| Compound | Space group | Case | Functional | Remark | Result |
|---|---|---|---|---|---|
| ZrSi2Ge | I4/mmm | on the lattice of ZrGa2Ge | LDA | - | calculated band gap 0.0 eV |
| Ti₄AuAsO₂ | P-6m2 | - | PBEsol | - | volume 13 Å³ per atom |
| NaLiAu₂F₈ | C2/m | +3.6% (001) biaxial strain | PBE0 | without LO-TO splitting | highest zone-center phonon frequency 610 cm⁻¹ |
| CsNCO | R3m | - | MACE-MPA-0 (machine-learned potential) | without LO-TO splitting | highest zone-center phonon frequency 2082 cm⁻¹ |
| HgGaBr₄ | P-1 | at a pressure of 6 GPa | HSE06+D3(BJ) | without LO-TO splitting | highest zone-center phonon frequency 317 cm⁻¹ |
| Sc₃PdGa₃Ge₂ | P-62m | - | HSE12s+SOC | - | volume 17 Å³ per atom |
| IrPdCuAl | F-43m | +0.5% uniaxial deformation along [110] | WC | - | density of states within about 0.2 eV of the Fermi level 0.378 states/eV per atom; mean Fermi velocity 5.371 10⁵ m/s |
| Ca₃AlGaAs₄ | C2 | - | PBEsol | - | volume 24 Å³ per atom |
| AgInAt4 | I-4 | - | PBEsol | - | volume 42 Å³ per atom |
| Au6In | P4/mmm | - | HSE06 | without LO-TO splitting | highest zone-center phonon frequency 143 cm⁻¹ |
| Mo₃Ru₂Cu₃ | Amm2 | - | PET-MAD-S 1.6 (machine-learned potential) | without LO-TO splitting | highest zone-center phonon frequency 245 cm⁻¹ |
| hcp Rh | P63/mmc | at 4 GPa | PBEsol | - | resistivity times mean free path, ρλ (along c) 2.638 10⁻¹⁶ Ω m² |
| ZrPtGe | F-43m | - | r2SCAN | - | mean electron effective mass 1.10 electron masses |
| Hf₃ZrSn₂ | P-4m2 | -1.5% (001) biaxial strain | r2SCAN | - | volume 22 Å³ per atom |
| MoPd₃ | I4/mmm | - | HSE06 | without LO-TO splitting | highest zone-center phonon frequency 229 cm⁻¹ |
| pyrite-type ZnSe2 | Pa-3 | - | PBEsol | - | formation energy -0.3 eV per atom |
| Ti2PdTe3Se3 | R3 | - | rVV10 | - | volume 26 Å³ per atom |
| CdZnS₂ | I-42d | - | PBEsol | - | formation energy -0.7 eV per atom |
| Ag3TaSSe3 | R3m | -2.25% biaxial strain in the (0001) plane | r2SCAN | - | strain normal to the (0001) plane 2.485 % |
| BaPdRhGe₂ | I-4m2 | - | r2SCAN | - | formation energy -0.7 eV per atom |
| TaW₂Mo | Immm | - | PBEsol | - | transverse speed of sound in a polycrystal 2.775 km/s; elastic Debye temperature 366.4 K |
| Mg3CdO4 | Pmmm | - | HSE06 | - | formation energy -2.3 eV per atom |
| Li₉NSe₃ | Pm-3m | - | PBEsol | - | formation energy -1.0 eV per atom |
| Mg5S4Se | R3m | - | PBEsol | - | volume 23 Å³ per atom |